Task: estimate the r²SCAN result for Cu3S2Cl2 [P2/m, #10].
Answer: states at the Fermi level per eV per atom of its element (Cu 3d) 0.40, states at the Fermi level per eV per atom of its element (S 3p) 0.37 and states at the Fermi level per eV per atom of its element (Cl 3p) 0.14